TaVPt6 intermetallic (P4/mmm, No. 123), neutral tantalum antisite on the platinum site (next to 8 Pt and 4 V), 32-atom cell, from the pure elements; DFT (PBEsol); E_form: -0.09 eV
titanium tin selenide TiSnSe4 (P-1, No. 2), hafnium at the tin position, 1 in 4; optB86b-vdW (remark: doubtful: the cells may differ in a second way, such as a distortion that only some of them made, so their differences needn't come from the stated change); average DOS within approximately ±0.4 eV of the Fermi level: 0.324 states/eV per atom
yttrium platinum sulfide Y5PtS4 (I4/mmm, No. 139); DFT (r2SCAN); ΔEf: -2.09 eV atom⁻¹
CrWMn2Rh12 intermetallic (I4/mmm, No. 139); vdW-DF2; magnetic moment: 0.44 Bohr magnetons per atom
InTaOBr4 (C2), sheet, 1 layer; rVV10; cleaving energy: 0.30 J/m^2
Ti4NiAl7 intermetallic (Immm, No. 71); PBEsol+DMFT; largest lasting magnetic moment of any d shell in the paramagnetic regime: 0.192 μB; highest instantaneous on-site magnetic moment of the d electrons: 1.658 μB; mass enhancement factor: 1.203
TiMoSe3Te (P3m1, No. 156), arsenic at the selenium position (site 2 of 3), 1 in 12; DFT (LDA); average DOS within approximately ±0.4 eV of the Fermi level: 0.504 states/eV per atom
VMnGa intermetallic (I4mm, No. 107), (110) surface plane, 12.6 Å film; DFT (r2SCAN); average DOS within approximately ±0.2 eV of the Fermi level: 0.688 states/eV per atom
niobium nickel silicide Nb2NiSi2 (Immm, No. 71), neutral nickel antisite on the niobium site, 35-atom cell, from the pure elements; DFT (LDA) (remark: doubtful: it includes the strain energy of another functional's geometry); E_form: 2.49 eV
InAl4As3Sb2 (Imm2, No. 44), (010) surface plane, 8.4 Å film; MS-B86bl; computed Eg^dir: 1.414 eV
ScCo2In (P4/mmm), neutral Sc-on-In antisite, 32-atom cell; DFT (r2SCAN); average DOS within approximately ±0.4 eV of the Fermi level: 0.467 states/eV per atom
hafnium vanadium carbide HfV3C4 (R-3m, No. 166), (11-20) surface plane, 6.0 Å film; r2SCAN+SOC; work function Φ: 3.90 eV